First-principles data

Compound  Symmetry  Method  Shear modulus μ [GPa]  E-modulus [GPa]  Poisson ratio  Mass per unit volume [g/cc]  Bulk modulus B [GPa]  Universal elastic anisotropy index
O7SiV2  Pa-3, cubic  r²SCAN  51.7  124  0.20  2.97  69.8  0.18
AuNi5Se8  F-43m, cubic  r²SCAN  25.3  69.1  0.36  7.11  84.9  0.20
Ba2F2Fe2OSe2  I4/mmm, tetragonal  r²SCAN  36.2  92.4  0.28  5.78  66.7  0.42
Ga3Ir2  P-3m1, trigonal  r²SCAN  57.1  156  0.36  12.5  187  0.58